DLPNO-CCSD(T)/CBS//B3LYP-D4 plus ωB97M-V/SMD solvation run on aq. reaction producing SiH₂Cl(GeH₃) + GeH₃Cl from Cl₂ + SiH₂(GeH₃)₂, pure water as a continuum only, non-dissociated solutes at 1 mol/L (remark: checked against only a few measurements) finished: Gibbs free energy change for the reaction at 25 °C = -324.4 kJ/mol
binary-encounter-Bethe (BEB) theory on G0W0 levels//ωB97X-D3(BJ) run on gaseous c-C4H3F5, name: 1,1,2,2,3-pentafluorocyclobutane (remark: not checked against measurements) finished: electron energy at the ionization cross section maximum = 107 eV
DFT-r2SCAN run on amorphous Ga-Zn oxide (Ga:Zn = 1:5), O atom (bonded to 3 Zn; to 4 Zn without the defect; 3.16 Å from the defect) at interstitial H (charge -1; as a hydroxyl; nearest metals Zn at 2.4 Å, Zn at 2.5 Å, Zn at 2.5 Å, Zn at 2.6 Å and Ga at 2.8 Å) (remark: not checked against measurements; a learned potential made the glass; metals trap two of the electrons, and in HSE06 such forms are almost never as stable as charge +1; includes a lasting rearrangement of the glass; without the cell's charged background, about 0.2 eV higher per unit of positive charge; with the core hole its sign may differ) finished: initial-state chemical shift of the O 1s binding energy from its mean in the defect-free film = -0.98 eV, initial-state ΔBE(O 1s) vs. the same atom without the defect = -0.53 eV
transition-state theory with Eckart tunneling on ωB97M-V//ωB97X-D3(BJ) run on gas-phase oxidative addition Rh(acac)(cod) + CH₃CH₂I → Rh(C₂H₅)(acac)(cod)I, acac: acetylacetonate, cod: 1,5-cyclooctadiene (remark: this method missed its lab check on rates; may be far slower at low pressure; backside and radical paths weren't searched) finished: log10 of the high-pressure-limit rate constant (cm³ molecule⁻¹ s⁻¹) at 100 °C = -35.3, log10 of the high-pressure-limit rate constant (cm³ molecule⁻¹ s⁻¹) at 200 °C = -31.1, log10 of the high-pressure-limit rate constant (cm³ molecule⁻¹ s⁻¹) at 300 °C = -28.4, log10 of the high-pressure-limit rate constant (cm³ molecule⁻¹ s⁻¹) at 400 °C = -26.4
r²SCAN+rVV10 run on Si(110), with one H on each top Si atom, etch step H2O2(g) → H2O (near the surface, with no covalent bond to it) + O (on the site's own Si and its neighbour Si), with the surface's Si-Si (the named bond) parted (the first reaction of H2O2 near the Si-Si chain bond of (*Si)(*SiH)Si(OH)2; once the site has reacted with 1 H2O), 1.25 nm² cell (remark: its k-points omit Γ, so the gap may be too wide) finished: pre-reaction highest occupied energy level of the slab with respect to vacuum = -5.18 eV, slab conduction band minimum (CBM) including surface states, relative to vacuum, before reaction = -3.14 eV
RPBE-D3//r²SCAN+rVV10 run on RuCp2 adsorbed on fluorinated α-Al2O3(0001), with 5.1 terminal F and 5.1 bridging F per nm², coverage 0.73 per nm², intact (remark: not checked against measurements; a bond of the surface opens) finished: ΔE_ads (negative means binding) = -0.97 eV
TASK run on interstitial O near the interface of amorphous HfO2 on amorphous InGaZn4O7, 4.0 Å into the amorphous InGaZn4O7 from interface 2, bonded to 1 O at charge +2, bonded to 4 Zn at charge -2 (remark: one site in one model; the glass itself may hold the carrier; not converged with the cell's size; the same calculation in HSE06 missed its lab check) finished: (+2/+1) charge transition level above the a-InGaZn₄O₇ VBM = 0.44 eV, (+1/0) charge transition level above the a-InGaZn₄O₇ VBM = 0.59 eV
rev-vdW-DF2 run on α-cristobalite SiO2(101) with 4.9 single silanols per nm², band of the Si-O stretch of O bonded to Hf and Si (mixed with the Hf-O stretch of O bonded to Hf and Si; one mode per cell) at the reacting site before the step Hf-O-H* + Ti(OMe)4 → Hf-O-Ti(OMe)3* + MeOH (earlier: HfCl4 binds at O-H and loses Cl as HCl, then H2O replaces the grafted group's Cl with OH, releasing HCl (three times)), 1.6 nm² cell finished: ⟨d⟩ of the stretching bonds = 1.621 Å